| Compound | Symmetry | System | Functional | Al-site substitutional solution enthalpy of As [eV] | Heat of solution of arsenic on the aluminum sublattice at the solubility limit [eV] | Relaxation volume of As on the Al site [Å3] | Binding energy between a vacancy and substitutional arsenic on the aluminum site [eV] |
|---|---|---|---|---|---|---|---|
| beta1-Cu$_3$Al | Fm-3m | dilute limit of As doping | r²SCAN | 0.65 | 1.29 | 3.4 | 0.16 |